Simulation summary

Formula; Space group; Case; Theory; Result
orthorhombic ZnGeN2; Pna21; (001)-plane biaxial strain: +1.5%; DFT-PBEsol; "longest Ge–neighbour distance in the first coordination sphere 1.893 Å; lattice strain Δd/d0 of the (001) planes -0.770 %"
Ge2N2O; Cmc21; (001)-plane biaxial strain: +3%; DFT-PBE; "longest Ge–neighbour distance in the first coordination sphere 1.879 Å; lattice strain Δd/d0 of the (001) planes -0.768 %"
SnGe2SeTe2; Imm2; (001)-plane biaxial strain: +2.4%; DFT-PBE; "longest Ge–neighbour distance in the first coordination sphere 3.325 Å; lattice strain Δd/d0 of the (001) planes -1.614 %"
ordered Ge0.75Si0.25O2; C2/m; [001] axis strained uniaxially by +2%; DFT-r2SCAN; "longest Ge–neighbour distance in the first coordination sphere 1.929 Å; average lateral strain -0.621 %"
Li2Al2SiGe3O12; P1; [100] axis strained uniaxially by -0.8%; DFT-PBE; "longest Ge–neighbour distance in the first coordination sphere 1.789 Å; average lateral strain 0.259 %"
ordered Ge0.5Si0.5O2; P21; (001)-plane biaxial strain: -1.5%; DFT-PBE; "longest Ge–neighbour distance in the first coordination sphere 1.768 Å; lattice strain Δd/d0 of the (001) planes 0.276 %"
ordered Sn0.75Ge0.25O2; Pmmm; (001)-plane biaxial strain: -1%; DFT-PBEsol; "longest Ge–neighbour distance in the first coordination sphere 1.976 Å; lattice strain Δd/d0 of the (001) planes 0.331 %"
ordered NiGe0.5Si0.5; P21/m; (001)-plane biaxial strain: -1%; DFT-PBEsol; "longest Ge–neighbour distance in the first coordination sphere 2.745 Å; lattice strain Δd/d0 of the (001) planes 1.063 %"
Zn3Al2Ge3N8; Pm; [100] axis strained uniaxially by -0.8%; DFT-PBEsol; "longest Ge–neighbour distance in the first coordination sphere 1.980 Å; average lateral strain 0.285 %"
W3GeSi5; Fmm2; (001)-plane biaxial strain: +4.5%; DFT-PBEsol; "longest Ge–neighbour distance in the first coordination sphere 2.753 Å; lattice strain Δd/d0 of the (001) planes -1.388 %"
Ir2Ni2SiGe3; Pm; pressure: 16 GPa; DFT-PBEsol; "longest Ge–neighbour distance in the first coordination sphere 2.710 Å; relative change in volume ΔV/V0 -7.205 %"
ordered Ge2.5Si0.5N4; Pm; [001] axis strained uniaxially by +2%; DFT-PBE; "longest Ge–neighbour distance in the first coordination sphere 1.901 Å; average lateral strain -0.575 %"
ordered Sn0.125Si0.375Ge0.5; Amm2; (001)-plane biaxial strain: +2.4%; DFT-r2SCAN; "longest Ge–neighbour distance in the first coordination sphere 2.606 Å; lattice strain Δd/d0 of the (001) planes -1.792 %"
ordered Sn0.25Ge0.75S; Pm; [100] axis strained uniaxially by -0.5%; DFT-PBEsol; "longest Ge–neighbour distance in the first coordination sphere 3.024 Å; average lateral strain 0.131 %"
Ge2InSbTe5; Cm; (100)-plane biaxial strain: +4.5%; DFT-PBE; longest Ge–neighbour distance in the first coordination sphere 3.551 Å
ordered Ge0.25Si0.75O2; Pmmm; [001] axis strained uniaxially by -1.5%; DFT-PBEsol; "longest Ge–neighbour distance in the first coordination sphere 1.860 Å; average lateral strain 0.154 %"